PBE+D3(BJ) predicts that Cs2CdHgBr6 (Fm-3m) (remark: doubtful: the cell and its end members may not have kept one structure) has an alloy formation enthalpy from the Pm-3m parent compounds CsCdBr3 and CsHgBr3 of 5.919 meV atom⁻¹.